DFT results

Task: estimate the r²SCAN+rVV10 with HSE06 band edges result for a Sc2O2S(0001)/InP(100) junction.
Answer: valence band step from InP to Sc2O2S -1.41 eV and conduction band step from InP to Sc2O2S 0.451 eV

Q: What does r²SCAN+rVV10 with HSE06 band edges give for a K2O(111)/Ga2Te5(100) junction?
A: The valence band step from Ga2Te5 to K2O is 0.137 eV and the conduction band step from Ga2Te5 to K2O is 1.86 eV.

Q: What does r²SCAN+rVV10 with HSE06 band edges give for a MgO(100)/SrS2(001) junction, lattice match 2?
A: The valence band step from SrS2 to MgO is -0.0995 eV and the conduction band step from SrS2 to MgO is 4.22 eV.

Q: What does r²SCAN+rVV10 with HSE06 band edges give for a GeSb2Te4(0001)/SrF2(111) junction?
A: The valence band step from SrF2 to GeSb2Te4 is 4.81 eV and the conduction band step from SrF2 to GeSb2Te4 is -4.03 eV.

Task: estimate the r²SCAN+rVV10 with HSE06 band edges result for a CaZn2As2(0001)/SrZn2As2(0001) junction.
Answer: valence band step from SrZn2As2 to CaZn2As2 0.118 eV and conduction band step from SrZn2As2 to CaZn2As2 0.244 eV

Q: What does r²SCAN+rVV10 with HSE06 band edges give for an AgAlO2(10-10)/ZnSe(110) junction?
A: The valence band step from ZnSe to AgAlO2 is -1.04 eV and the conduction band step from ZnSe to AgAlO2 is -0.506 eV.

Q: What does r²SCAN+rVV10 with HSE06 band edges give for an InGaO3(0001)/MgNb2O6(100) junction?
A: The valence band step from MgNb2O6 to InGaO3 is 0.650 eV and the conduction band step from MgNb2O6 to InGaO3 is -1.24 eV.

Task: estimate the r²SCAN+rVV10 with HSE06 band edges result for Pnma SrHfO3(010) on Fd-3m CoAl2O4(100).
Answer: valence band step from CoAl2O4 to SrHfO3 -0.928 eV and conduction band step from CoAl2O4 to SrHfO3 -0.274 eV